First-principles data

Cs2ThUS6 (Fm-3m, no. 225); HSE06; theoretical VBM–CBM gap 1.6 eV
MgVNi14 (P4/mmm); r2SCAN; theoretical VBM–CBM gap 0.0 eV
PdSnP (P21/c, no. 14); HSE06; theoretical VBM–CBM gap 0.0 eV
Y2Fe6Ge3 (P-62m, no. 189); HSE06; theoretical VBM–CBM gap 0.0 eV
TlPb2LaSe4 (P2/m); HSE06; theoretical VBM–CBM gap 1.2 eV
Cs2Tm2HfS6 (C2/m, no. 12); r2SCAN+rVV10 (remark: 4f levels left out); theoretical VBM–CBM gap 2.3 eV
MnThBr (P-3m1, no. 164); HSE06; theoretical VBM–CBM gap 0.3 eV
Sr3Ag9Zn2 (Immm, no. 71); r2SCAN; theoretical VBM–CBM gap 0.0 eV
YZr2Ga6 (P6/mmm, no. 191); r2SCAN; theoretical VBM–CBM gap 0.0 eV
Ba3Te4O11 (P-1, no. 2); HSE06; theoretical VBM–CBM gap 4.5 eV
Ca2PdZn2P3 (P63/mmc, no. 194); HSE06; theoretical VBM–CBM gap 0.0 eV
Rb2MnU2Se6 (C2/m, no. 12); HSE06; theoretical VBM–CBM gap 1.9 eV